HSE gives La_Al–Ca_Al in α-Al₂O₃ (R3̄c, no. 167) (charge 0, spin 1/2, about C1 symmetry, nucleus: O with 3 Al at 1.86 to 1.96 Å and 1 Ca at 2.47 Å, with the most spin) a principal ¹⁷O hyperfine value (smallest in size) of 16.9 MHz, a principal ¹⁷O hyperfine value (middle in size) of 17.3 MHz, a principal ¹⁷O hyperfine value (largest in size) of -219 MHz and a core-polarization part of the isotropic ¹⁷O hyperfine coupling of 66.3 MHz.